C$_{16}$H$_{12}$Cl$_2$CuN$_2$O$_6$ (space group P$\bar{1}$, no. 2) by r2SCAN+rVV10 → calculated smallest direct gap 1.72 eV
Na$_3$MgIn$_3$Cl$_8$ (space group R$\bar{3}$m, no. 166) by r2SCAN → r2SCAN band gap without spin-orbit coupling 2.58 eV